When PtNiAl3(11-20) surface in P3m1 (6.2 Å slab) is calculated with r²SCAN+rVV10, the theoretical band gap is 0.0 eV.

When PbGe(110) surface in F-43m (9.1 Å slab) is calculated with AM05, the work function is 4.2 eV.

We ran PBE on a (10-10) film of Fe2Ni (about 10 Å thick ({211} on the underlying cubic axes)) and found that its work function is 4.2 eV.

We ran HSE06 on a neutral missing Zr atom (site 2 of 2) in a sheet of Zr3S4Se2 (supercell of 27 atoms) (remark: doubtful) and found that its work function is 6.8 eV.

When Al2Cu(100) surface in C2/m (11.9 Å slab) is calculated with PBEsol, the mean distance to the nearest neighbour is 2.552 Å, the distance between the film's outermost nuclei is 10.68 Å and the shortest distance between two atoms is 2.442 Å.

We ran LDA on a neutral missing Cu atom in Cu2NI in I-4m2 (36-atom host supercell, chemical potentials taken from the elemental phases) and found that its formation energy is 1.7 eV.

When Hg3Bi2S2Cl8 in C2/m is calculated with PBEsol+D3(BJ) (remark: doubtful: it includes the strain energy of another functional's geometry), the formation energy is -0.9 eV/atom.

We ran PET-MAD-S 1.6 (machine-learned potential) on Zn4SeS3 in Cm and found that its volume is 20 Å³/atom.